First-principles data

| Formula | Space group | Case | Method | Remark | Result |
|---|---|---|---|---|---|
| Sn2Ge6Se3STe4 | Pm, No. 6 | - | PET-OMat-S (machine-learned potential) | - | formation energy per atom -0.20 eV per atom |
| Al5Ni4Ru(110) slab | P4/mmm, No. 123 | 8.2 Å film | r2SCAN | - | vacuum work function 4.82 eV |
| Ag3NiCo4 | Cmmm, No. 65 | - | EAM (force field) | - | incompressibility 150 GPa |
| AlGa3P2Sb2(11-20) slab | R3m, No. 160 | 10.2 Å film | r2SCAN | - | E_surf 0.56 J/m2 |
| Ni4Fe3Mn3(110) slab | P4/mmm, No. 123 | 5.2 Å film | HISS | - | computed band gap 0.00 eV |
| ScSmSi(100) slab | I4/mmm, No. 139 | 4.2 Å film | PBEsol | - | nearest-neighbor distance averaged over all atoms 2.746 angstrom; geometric slab thickness excluding atomic radii 3.083 angstrom; minimum distance between any two atoms 2.595 angstrom |
| Rb6TeSF2 | Fm-3m, No. 225 | - | PET-MAD-S 1.6+D3(BJ) (machine-learned potential) | - | mean atomic volume 30.9 Å³ per atom |
| GaAu2Zr | Fm-3m, No. 225 | - | PBEsol | without LO-TO splitting | maximum zone-center phonon frequency (no LO-TO splitting) 144 cm-1 |